Computed values

At the r²SCAN level, Heusler Co2HfGa(111) (outermost layer half a layer of Co, subsurface Ga) shows a workfunction of 4.18 eV.
According to r2SCAN+rVV10, CrTi2Se6(20-1) (C2/m) (outermost layer 3 Se, subsurface CrTi2) has a workfunction of 5.96 eV.